Computed values

F [C2/m] was studied in r²SCAN+rVV10, where its cell volume per atom equals 12.5 A^3/atom.

NbW4Mo [C2/m] (-3% uniaxial strain along [010]) was studied in vdW-DF2, where its cell volume per atom equals 17.1 A^3/atom.

YLuPAsO8 [I-4m2] was studied in r²SCAN+D3(BJ), where its cell volume per atom equals 12.2 A^3/atom.

HfPd6Zn [P4/mmm] (-0.75% biaxial strain in the (001) plane) was studied in r²SCAN+D3(BJ)-ATM, where its cell volume per atom equals 15.0 A^3/atom.

Within r²SCAN+SOC, ZrNi6Al [P4/mmm] (at 4 GPa) is found to have a cell volume per atom of 11.6 A^3/atom.

Within N12, CaMg2Pt2 [I4/mmm] is found to have a cell volume per atom of 20.2 A^3/atom.

Pd2P [Fm-3m] was studied in r²SCAN+rVV10, where its cell volume per atom equals 15.2 A^3/atom.

full-Heusler NbFe2Al [Fm-3m] was studied in DFT-LDA, where its cell volume per atom equals 12.2 A^3/atom.

Within DFT (PBEsol), ScCu4Cd [F-43m] is found to have a cell volume per atom of 14.0 A^3/atom.

Ti2TaW5 [C2/m] was studied in hybrid DFT (HSE06), where its cell volume per atom equals 16.1 A^3/atom.

Within rVV10, H3F2 [P1] (at 4.5 GPa) is found to have a cell volume per atom of 7.9 A^3/atom.

NbNiSi [P4/nmm] was studied in DFT-LDA, where its cell volume per atom equals 13.1 A^3/atom.

Within DFT-LDA, TlHfS2Cl [P2_1/m] is found to have a cell volume per atom of 24.0 A^3/atom.

Within r²SCAN+D3(BJ), BiAsS3 [Pmn2_1] is found to have a cell volume per atom of 24.0 A^3/atom.

Within PET-MAD-S 1.6 (machine-learned potential), Ga2Al2PN3 [Pmm2] is found to have a cell volume per atom of 12.8 A^3/atom.

Within DFT (PBEsol), K2NiSe2 [Immm] is found to have a cell volume per atom of 24.9 A^3/atom.